DFT results

non-crystalline InGaZnO4, O atom (bonded to 1 In, 2 Ga and 1 Zn at 1.86 to 2.37 Å), quenched, defect-free, sample ID 4 by HSE06 on r²SCAN geometries (remark: such values missed their lab check; a learned potential made the glass; the sign means little, as η is near 1) → quadrupole coupling C_Q of ¹⁷O 3.10 MHz
amorphous HfO2 with 6.7 OH per nm², reaction O-H* + Hf(MeCp)2Me(OMe) → O-Hf(MeCp)2Me* + MeOH (Hf(MeCp)2Me(OMe) = methoxo(methyl)bis(methylcyclopentadienyl)hafnium) at a full inhibitor layer of (dimethylamino)trimethylsilane (bound by SiMe3(NMe2) + H* → SiC3H9* + C2H7N; 2.5 per nm²), less one molecule per cell,, 1.19 nm² cell by ωB97M-V//r²SCAN+rVV10 (remark: not checked against measurements; one patch of a glass that a learned potential made) → transition-state energy (relative to the separated reactants) 0.30 eV, activation barrier (from the adsorbed state) 1.65 eV, shift of the transition-state energy by the inhibitor (inhibited less uninhibited surface, each at its best site) 1.05 eV, reaction energy (from the separated reactants to the adsorbed products) -0.88 eV, reaction energy (from the separated reactants to the separated products) 0.04 eV
MoH2 adsorbed on the Si-terminated Mo3Si(110) surface by optB88-vdW//rev-vdW-DF2 (remark: the same calculation in rev-vdW-DF2 missed its lab check) → formation energy (against Mo(s) and H2(g)) 0.56 eV
Al2O3 (R-3c), corundum-type structure, in shear on (0001) along [2-1-10], other stresses relaxed by r2SCAN meta-GGA → strain energy (at 19.2% shear strain) 121.7 meV/atom, strain energy (at 21% shear strain) 125.1 meV/atom
F_i in a supercell of m-HfO2(010) between TiN(001) electrode slabs, in m-HfO2, 9.2 Å from the electrode surface plane at interface 1, areal density 9.4×10¹³ cm⁻² by r2SCAN meta-GGA (remark: one site in one model; the defect moves or rebonds away from this site) → charge state at the electrode's Fermi level -1 e, number of Bader electrons that the electrode gains from the defect -0.44, Bader charge of the F atom -0.80 e, length of the F atom's shortest bond, to Hf 2.12 Å
Al(CH3)Cl2(a) → AlCl2(a) + CH3(a) on the molybdenum (321) surface by rev-vdW-DF2 (remark: this method puts whole depositions too far uphill) → reaction energy (each species adsorbed separately) -0.53 eV
low quartz (SiO2), (O_i–O_i) defect complex, charge -1, spin 1/2, about C1 symmetry, nucleus: O with 1 O at 1.31 Å and 1 Si at 2.03 Å, part of the defect and with the most spin by PBEsol on HSE06 geometries (remark: the sign means little, as η is near 1) → quadrupole coupling eQVzz/h of ¹⁷O 12.7 MHz
gas-phase reaction AlMe2(NHEt) → AlMe2(NH2) + C2H4 by CCSD(T)//PBE0-D3(BJ) (remark: not checked against measurements) → reaction enthalpy at 298 K 58.4 kJ/mol
anatase TiO2 with 1 Y for Ti and 1 F for O in 16 formula units, lowest arrangement found, stress-free, space group Pm by HSE06 on r²SCAN+rVV10 geometries (remark: not checked against measurements) → computed band gap 3.71 eV
H-transfer step from adsorbed CHCHCHCHCH to the Ru(0001) surface, CHCHCHCHCH* → CHCHCHCHC* + H* by RPBE//rev-vdW-DF2 (remark: not checked against measurements) → reaction energy (each species adsorbed separately) -0.47 eV
cubic rocksalt (B1) AlN with 4.17% lanthanum substitution on the cation sublattice, zero stress, one Al46La2N48 special quasirandom structure (SQS) by r²SCAN+rVV10 (remark: this method missed its lab check) → energy relative to the wurtzite phase 429.6 meV per formula unit
diamond cubic Si (Fd-3m), Sn on Si's site next to interstitial Si, charge +1, spin 1/2, about Cs symmetry, nucleus: Sn with 5 Si at 2.52 to 2.68 Å, part of the defect, 2.68 Å from the atom with the most spin by HSE06 hybrid DFT (remark: this charge is never the stable one; rough, as it's sensitive to the k-mesh; the isotropic part lacks core polarization) → isotropic ¹¹⁹Sn hyperfine coupling a -14.0 MHz, axial ¹¹⁹Sn hyperfine coupling b (A∥ = a + 2b) -3.92 MHz
rutile TiO2 with 2 Al_Ti and 1 V_O per 8-f.u. cell, lowest-energy config. found, (101) film, ε_biaxial = -1%, SG P1 by r²SCAN+rVV10 (remark: not checked against measurements) → effective coordination number of Ti 5.4, largest displacement of Ti from its ideal site 0.43 Å, largest displacement of O from its ideal site 0.28 Å
interstitial Zn impurity in carbon-doped silicon oxide (SiCOH) with 2 CH3 per 3 Si, total cell charge 0, mean over cells of the lowest-energy site by r2SCAN meta-GGA (remark: this method missed its lab check; the glass is a bond-switching model) → distance from Zn to its nearest atom 2.75 Å
gas-phase reaction CH3CH(CH3)CHC(CH3)CH3 → CH3CHCHC(CH3)CH3 + CH3 by a collision-limit estimate on PBE0-D3(BJ) with Lindemann falloff (remark: not checked against measurements) → log10 of an upper bound on the rate constant in s⁻¹ (300 °C, in 100 Pa of N2) -6.7
shorted SrRuO3(001)/BaTiO3(001)/SrRuO3(001) MFM stack (tetragonal P4mm ferroelectric, SrO electrode termination), 17 cation planes thick, ending in TiO2, cubic perovskite SrRuO3 strained to fit the film, abrupt single-domain model, with Hf in place of all the outermost cations at its top interface by TASK on r²SCAN+rVV10 geometries (remark: not checked against measurements) → difference between the polarities in the two interfaces' mean electron barrier (polarized up minus down) 0.10 eV
beta-Ga2O3 (No. 12), (H_i–Mg_Ga) defect complex, charge 0, on the Ga site with 6 O at 1.94 to 2.07 Å, atom: Mg with 6 O at 1.97 to 2.19 Å, part of the defect by HSE06 ΔSCF on r²SCAN geometries (remark: such values missed their lab check, which had only other elements; the frozen core may make Mg's shifts 10 to 20% too large) → core-level Mg 2p binding-energy shift (relative to Mg on Ga's site at charge -1) 0.76 eV
RP-type layered perovskite Ca2ZrO4, (001) epilayer with +2% biaxial strain, Pbca structure, axes follow the ideal RP unit cell, labeled so that a ≤ b by DFT (PBEsol) (remark: not checked against measurements) → lattice constant a 4.123 Å, lattice constant b 4.123 Å, lattice constant c 11.554 Å, volume per formula unit 98.20 Å³, mean bond angle at the anions that join octahedra 148.4 degrees
gas-phase dissociation TiCp(NH2)3 → TiCp(NH2)2 + NH2 by PBE0-D3(BJ)//ωB97X-D3(BJ) (remark: not checked against measurements) → bond dissociation energy at 0 K 3.05 eV
gas-phase dissociation AlCl2(NHMe) → AlCl2 + NHMe by B2GP-PLYP-D3(BJ)//ωB97X-D3(BJ) (remark: not checked against measurements) → bond dissociation energy at 0 K 4.25 eV
polar orthorhombic (Pca21) ZrO2 with Ni on 6.25% of the cation sites and compensating vacancies on 3.12% of the O sites, stress-free, one quasi-random Zr30Ni2O62 cell, lowest unconstrained path found for polarization reversal in 32 formula units by HSE06 on r²SCAN+rVV10 geometries (remark: not checked against measurements) → switching barrier 18.3 meV per formula unit
a-Si3N4 with an areal density of 4.3 per nm² for NH2 and 4.3 per nm² for NH, (cyclopentadienyl)tris(dimethylamido)hafnium adsorbed on a full inhibitor layer of methanesulfonic acid (bound by MeSO3H + NH2* → CH3SO3* + NH3; 3.4 per nm²), A = 1.16 nm² per cell by rev-vdW-DF2//r²SCAN+rVV10 (remark: not checked against measurements; one patch of a glass that a learned potential made; the slab has a lower form) → molecular adsorption energy (negative if bound) -0.71 eV
gaseous Mo(CO)2⁻, doublet, anion of: dicarbonylmolybdenum by ωB97M-V//ωB97X-D3(BJ) → electronic energy of the quartet relative to the doublet 0.22 eV
O dangling bond (backed by three Hf) near the interface of amorphous HfO2 on monolayer WS2, 1.4 Å into the amorphous HfO2 from interface 2, total charge 0, reaction: O-H + H′2 → O-H′ + HH′ by r²SCAN+rVV10 + harmonic transition-state theory (remark: one path at one site in one model; more than one step, with one saddle converged; only H's modes are counted; no tunnelling; not checked against measurements) → kinetic isotope effect on the forward rate, hydrogen over deuterium (at 125 °C) 2.4, kinetic isotope effect on the forward rate, hydrogen over deuterium (at 400 °C) 2.2, kinetic isotope effect on the reverse rate, hydrogen over deuterium (at 125 °C) 2.4, kinetic isotope effect on the reverse rate, hydrogen over deuterium (at 400 °C) 2.2